[rev-vdW-DF2//r2SCAN+rVV10] bare Mo(110), reaction Et* + H* → C2H6 (ligand's removal by adsorbed hydrogen; following C2H6 → Et* + H*), 1.12 nm² cell (remark: not checked against measurements): reaction energy including product desorption = 1.00 eV, reaction energy to the adsorbed products, before desorption = 0.76 eV, ΔE_des of the gaseous product = 0.24 eV
[RPBE//rev-vdW-DF2] decomposition of adsorbed RuH(PF2)(PF3) to adsorbed RuH(PF2) and adsorbed PF3 on the Ru(0001) surface (remark: this method puts whole depositions too far uphill): surface reaction energy ΔE, each adsorbate in its own cell = -0.08 eV